Computed values

The (001) surface of Y3CoRh (P21/m) was studied in r2SCAN, where its surface energy σ equals 1.09 J/m².
the CdCu2Zr (110) surface (Fm-3m, No. 225) was studied in r2SCAN, where its surface energy σ equals 1.68 J/m².
Within r2SCAN+rVV10, the AgHg2InS4 (101) surface (I-42m, No. 121) is found to have a surface energy σ of 0.41 J/m².
Within r2SCAN+rVV10, the HfO4Si (110) surface (I41/amd, No. 141) is found to have a surface energy σ of 1.74 J/m².
Within r2SCAN, the O6V2Zn (010) surface (Pbcn, No. 60) is found to have a surface energy σ of 0.52 J/m².
Within r2SCAN, the (010) surface of La3Co2Al3 (Cmcm) is found to have a surface energy σ of 0.82 J/m².
Within r2SCAN, the CaO2Sr (001) surface (I41/amd, No. 141) is found to have a surface energy σ of 0.69 J/m².
Within r2SCAN+rVV10, the Bi2SbSe (11-20) surface (R-3m, No. 166) is found to have a surface energy σ of 0.32 J/m².
the Ho5Tl3 (102) surface (I4/mcm, No. 140) was studied in r2SCAN, where its surface energy σ equals 1.09 J/m².
The (10-10) surface of LiY3Zn2 (P-3m1) was studied in r2SCAN, where its surface energy σ equals 1.14 J/m².
the Mg2O4Zr (211) surface (Imma, No. 74) was studied in r2SCAN, where its surface energy σ equals 1.42 J/m².
the MgNi6Si4 (10-10) surface (P-6m2, No. 187) (spin-paired calculation) was studied in r2SCAN, where its surface energy σ equals 1.65 J/m².
Within r2SCAN, the β-Mn-type Al2CMo3 (210) surface is found to have a surface energy σ of 2.42 J/m².
Within r2SCAN, the LuMg2O6Sb (10-17) surface (R3, No. 146) (remark: may be polar) is found to have a surface energy σ of 1.73 J/m².
the zircon GdO4V (310) surface was studied in r2SCAN, where its surface energy σ equals 0.77 J/m².
The (110) surface of Cu2AlBS4 (I-4) was studied in r2SCAN+rVV10, where its surface energy σ equals 1.31 J/m².
Within r2SCAN, the C3N6Y2 (11-20) surface (R-3c, No. 167) is found to have a surface energy σ of 0.68 J/m².
the N2ScTa (10-10) surface (P63/mmc, No. 194) was studied in r2SCAN+rVV10, where its surface energy σ equals 2.75 J/m².
Within r2SCAN, the AgPd5Te8 (110) surface (F-43m, No. 216) is found to have a surface energy σ of 0.41 J/m².
The (01-12) surface of BaCa2MgSi2O8 (P-3) was studied in r2SCAN, where its surface energy σ equals 1.14 J/m².
the HfOZr (302) surface (P21/c, No. 14) was studied in r2SCAN, where its surface energy σ equals 2.04 J/m².
Within r2SCAN+rVV10, the (10-11) surface of Pd2BiSe (P-6m2) is found to have a surface energy σ of 0.75 J/m².
The (0001) surface of Sr3(BO3)2 (R-3c) was studied in r2SCAN, where its surface energy σ equals 0.60 J/m².
the tetradymite-type Bi2SeTe2 (0001) surface was studied in r2SCAN+rVV10, where its surface energy σ equals 0.15 J/m².
the MnNi5 (151) surface (Cmmm, No. 65) was studied in r2SCAN, where its surface energy σ equals 2.44 J/m².
the CdHg2STe2 (010) surface (Cmc21, No. 36) was studied in r2SCAN, where its surface energy σ equals 0.19 J/m².
Within r2SCAN, the PtSnZr6 (221) surface (Pm-3, No. 200) is found to have a surface energy σ of 1.74 J/m².
the CdGe2MgP4 (211) surface (I-4, No. 82) was studied in r2SCAN, where its surface energy σ equals 0.86 J/m².
the Cu2S2SiTe2Zn (100) surface (C2, No. 5) was studied in r2SCAN (remark: may be polar), where its surface energy σ equals 0.87 J/m².
the Ca2Cu3Ge5 (101) surface (Ibam, No. 72) was studied in r2SCAN, where its surface energy σ equals 0.74 J/m².
the IrLa6O12 (21-31) surface (R-3, No. 148) was studied in r2SCAN, where its surface energy σ equals 0.79 J/m².
Within r2SCAN, the AgCd2GaO4 (213) surface (I-42m, No. 121) is found to have a surface energy σ of 1.02 J/m².